1. SiH4(ads) → SiH3(ads) + H(ads) on Mo(321) at a F precoverage of 10.8 nm⁻², surface cell area 1.11 nm²: optB88-vdW//rev-vdW-DF2 (remark: not checked against measurements; the layer rearranges into a higher form than its reference, and a lower one may exist; an adsorbed state may be short-lived; it may split as it lands) reaction energy with each species adsorbed separately -0.30 eV
2. Br migration from adsorbed ZrBr4 to adsorbed Al(N(CH3)2)3 to give Al(N(CH3)2)3Br* + ZrBr3* on Al-terminated D023-ZrAl3(110): rev-vdW-DF2 (remark: this method puts whole depositions too far uphill) reaction energy with each species adsorbed separately 0.85 eV
3. the reaction AlClF2* → AlClF* + F* on Al-terminated Ni2Al3(10-11): optB88-vdW//rev-vdW-DF2 (remark: this method puts whole depositions too far uphill) reaction energy with each species adsorbed separately 0.37 eV
4. reaction SiH2SiH2* → 2 SiH2* on Sc/Si-terminated ScSi(010) (axes c < a < b): RPBE//rev-vdW-DF2 (remark: not checked against measurements) reaction energy with each species adsorbed separately 0.22 eV
5. hydroxylated hexagonal La2O3(0001) surface with 10.0 OH/nm², reaction OH* + phenol → OPh* + H2O (surface group's replacement), 1.20 nm² surface cell: ωB97M-V//r²SCAN+rVV10 (remark: not checked against measurements; the product isn't quite the equation's) overall reaction energy, from separated reactants to separated products -0.65 eV, reaction energy from separated reactants to adsorbed products, before desorption -1.21 eV, ΔE_des of the gaseous product 0.57 eV
6. reaction SiH3CH3* → SiH2CH3* + H* on Ni-terminated δ-Ni2Si(100) (axes b < a < c) precovered with 7.6 CH3 per nm², surface cell area 1.05 nm²: r²SCAN+rVV10//rev-vdW-DF2 (remark: not checked against measurements; the surface itself rearranges; the layer rearranges into a higher form than its reference, and a lower one may exist; the search may have missed a lower arrangement of the layer) reaction energy with each species adsorbed separately 0.07 eV
7. ALD surface step SiH4* + Cl* → SiH3* + HCl* on Rh(211) with 5.6 nm⁻² of preadsorbed Cl, surface cell area 1.07 nm²: rev-vdW-DF2 (remark: not checked against measurements; an adsorbed state may be short-lived; only a state on top of the layer, and a chemisorbed one may have been missed; it may split as it lands) reaction energy with each species adsorbed separately -1.77 eV
8. fluorinated α-Al2O3(1-102) slab with a terminal F density of 8.2 nm⁻² and a bridging F density of 8.2 nm⁻², etch step *AlF + HF(g) → *AlF-F + H (on 1 O), where F is shared with Al and Al (HF splitting its H-F bond), at a site with one Al that starts bonded to O at 1.83, O at 1.85, O at 1.88, O at 1.94, O at 2.00 and F at 1.93 Å, 1.22 nm² cell: RPBE//r²SCAN+rVV10 (remark: not checked against measurements; other bonds change too; the surface is metastable, as it has a lower form) product energy minus the sum of the isolated reactant energies 0.98 eV